Calculated properties

Compound & Space group & Case & Theory & Remark & Result \\
\hline
VSi$_2$ & P6$_2$22 & site-exchange disorder, LRO parameter η = 0.76 (η = 1 perfectly ordered, η = 0 random), spins initialized parallel & DFT-PBEsol & - & density of states at the Fermi level 0.50 states/(eV atom); energy above the perfect crystal 0.213 eV/atom \\
ordered AlSb$_{0.5}$As$_{0.5}$ & P$\bar{4}$m2 & Cu interstitial (Cu$_{\mathrm{i}}$), ordered alloy & DFT-HSE06 & - & distance from the Cu atom to its nearest neighbour, As (charge +1) 2.47 Å \\
monoclinic HfO$_2$($\bar{1}$11) after chlorination, with terminal and bridging Cl densities of 2.3 and 6.9 per nm² & - & recoil ejection of O from the surface, O sitting 3.14 Å below the top atom, 4-fold coordinated to substrate Hf, one run after a 13.65 eV kick straight out along the normal, lateral cell area 1.31 nm², 0 K & r²SCAN molecular dynamics & - & rise of the O (at 96.44 fs) 6.51 Å \\
regular Hf atom (as a self-trapping site) near the interface of HfO2/SiO2 on Si(001) (model 2) & - & 0.5 Å into the amorphous SiO2 from interface 2, the first interface of SiO2 with HfO2, at a site bonded to 5 O & DFT-r2SCAN & one site in one model; shallow levels aren't counted & stable charge across the gap of Si 0.00 e \\
reaction Ti(N(CH3)2)3(Cp)* → Ti(cyclo[CCHCHCHCH])(N(CH3)2)3* + H* on Si-terminated C54-TiSi2(111) precovered with 8.8 Cl per nm² & - & periodic surface cell of 1.82 square nanometres & optB88-vdW//rev-vdW-DF2 & the same calculation in rev-vdW-DF2 missed its lab check on clean surfaces' barriers; the surface itself rearranges; counts from the reactant's rearranged layer; the top may be too high, as its layer is in a higher form than the reactant's; may include a further rebuilding of the surface & energy of the transition state relative to the gas-phase reactant 1.93 eV \\
a shorted capacitor of polar (Pca21) Hf0.5Zr0.5O2 (001) between O-ended RuO2(100) electrodes & - & 8 cation planes thick, ordered alloy, rutile RuO2 strained to fit the film, abrupt single-domain model, polarization counted from cubic fluorite, with 1 O added for each outermost cation at its top interface, polarized toward the top interface, at the interface that the polarization points toward & r²SCAN+rVV10 & not checked against measurements; the film reconstructed here & areal density of contacts from the film's O to the electrode's Ru 7.6 per nm²; shortest length of contacts from the film's O to the electrode's Ru 1.75 Å; mean length of contacts from the film's O to the electrode's Ru 1.82 Å; areal density of contacts from the film's Hf to the electrode's O 2.5 per nm²; shortest length of contacts from the film's Hf to the electrode's O 2.16 Å; mean length of contacts from the film's Hf to the electrode's O 2.18 Å \\
SiO$_2$(101) (α-cristobalite, 4.9 single silanols/nm²) & - & band of the O-H stretch of hydrogen-bonded OH bonded to Si (one mode per cell) at the reacting site after the step O-MoOCl3* + H2O → O-MoOCl2(OH)* + HCl (earlier: MoOCl4 binds at O-H and loses Cl as HCl), slab model with a cell area of 1.6 nm² & rev-vdW-DF2 & the product may have lower forms & mean length of the stretching bonds 0.987 Å \\
amorphous indium gallium oxide with an atomic In:Ga ratio of 2:1 & - & O atom (neighbours Ga at 1.92 Å (which has 3 O), In at 2.19 Å (6 O), In at 2.21 Å (5 O), In at 2.42 Å (6 O); 2.7 Å from the defect) at an O vacancy (charge 0; the missing O was bonded to 2 In and 2 Ga; nearest metals Ga at 1.6 Å, Ga at 1.7 Å, In at 2.6 Å, In at 2.8 Å and Ga at 3.4 Å) & DFT-r2SCAN & not checked against measurements; a learned potential made the glass; includes a lasting rearrangement of the glass; with the core hole its sign may differ & initial-state O 1s binding-energy shift (relative to its element's mean in the defect-free film) 0.72 eV; initial-state O 1s binding-energy shift (relative to the same atom without the defect) 0.28 eV \\
Ir & Fm-3m & solute Mn on the (111) surface, unreconstructed, with the B step (close-packed, with a triangular microfacet), on the vicinal (332) surface with terraces 12.5 Å wide, one Mn per 8.1 Å of step, with Mn in place of a step-edge Ir atom & DFT-PBEsol & - & height above the unrelaxed step edge -0.08 Å; offset from the unrelaxed step edge towards the lower terrace -0.12 Å; shortest Mn-Ir distance 2.59 Å \\
amorphous gallium zinc oxide with an atomic Ga:Zn ratio of 5:1 & - & O atom (bonded to 3 Ga; 3.31 Å from the defect) at interstitial H (charge +1; as a hydroxyl; nearest metals Ga at 2.3 Å, Ga at 2.3 Å, Ga at 2.5 Å, Ga at 3.3 Å and Ga at 3.3 Å) & HSE06 on r²SCAN geometries & such values missed their lab check; a learned potential made the glass & quadrupole coupling C_Q of ¹⁷O 4.59 MHz \\
As at the bcc Mo Σ17 (530)[001] symmetric tilt grain boundary & - & solute on the Mo site 0.5 Å away from the interface plane, boundary area of 0.87 nm² per solute atom & DFT-r2SCAN & this method missed its lab check & segregation energy from a substitutional site in bulk Mo (negative if bound) -1.03 eV \\
Rh & Fm$\bar{3}$m & Cl atom adsorption on the (111) surface, unreconstructed vicinal (332) surface, close-packed B-type steps (triangular microfacet), terrace width 12.3 Å, one Cl atom per 8.0 Å of step length & r²SCAN+rVV10 on rescaled PBEsol geometries & this method missed its lab check; run without spin, though the metal is nearly magnetic & binding energy to the step (from its best terrace site to its best step site, positive if it gathers at steps) 0.18 eV; change in the step energy per length (on moving the Cl from the terrace to the step) -23 meV/Å; log10 of the ratio of its best step site's occupancy to its best terrace site's (dilute Boltzmann estimate at 25 °C) 3.1; log10 of the ratio of its best step site's occupancy to its best terrace site's (dilute Boltzmann estimate at 200 °C) 1.9; log10 of the ratio of its best step site's occupancy to its best terrace site's (dilute Boltzmann estimate at 400 °C) 1.4 \\
antipolar o-Hf$_{0.5}$Zr$_{0.5}$O$_2$ (Pbca) with 3.12% Be cation substitution compensated by 1.56% vacancies on the O sublattice & - & polar-phase (001) in-plane lattice, ε$_∥$ = -2%, this phase in its lowest-energy epitaxial orientation, single quasirandom Zr$_{16}$Hf$_{15}$BeO$_{63}$ supercell & DFT (LDA) & not checked against measurements & energy relative to the polar Pca21 film -39.3 meV per formula unit \\
a-InGaZnO$_4$ surface at a coverage of 6.9 OH/nm² & - & band of the Ga-O stretch of OH bonded to Ga (mixed with the bend of OH bonded to two Zn; the lower in wavenumber of 2 such; 2 modes per cell) at the reacting site before the step O-H* + HfCl4 → O-HfCl3* + HCl, slab model with a cell area of 1.2 nm² & rev-vdW-DF2 & one small patch, and a learned potential made the glass & mean length of the stretching bonds 1.840 Å \\
reactant complex of the gas-phase abstraction MoHCp(CO)3 + O → MoCp(CO)3 + OH & - & spin triplet & PW6B95-D3(BJ)//ωB97X-D3(BJ) & not checked against measurements & enthalpy at 298 K relative to the separated reactants -115.5 kJ/mol \\
oxidation of the Ge–Si bond in Ge(SiH$_3$)$_2$(OH)-SiH$_3$ (a cluster model of SiGe) by aqueous H$_2$O$_2$ in the presence of NH$_3$ & - & 3 extra explicit H2O, preassociated etchant at 1 mol/L, multistep oxidation & ωB97M-V/C-PCM//B3LYP-D4 & this method missed its lab check & Gibbs energy of the reactant complex relative to the separated reactants (25 °C) 24.5 kJ/mol; Gibbs energy of the first transition state relative to the separated reactants (Si-O forms and H transfer, 25 °C) 50.3 kJ/mol; Gibbs energy of the intermediate relative to the separated reactants (with the bond whole, 25 °C) 41.6 kJ/mol; Gibbs energy of the second transition state relative to the separated reactants (Ge-O forms, Ge-Si breaks and O-O breaks, 25 °C) 56.0 kJ/mol; Gibbs energy of the product complex relative to the separated reactants (25 °C) -412.6 kJ/mol \\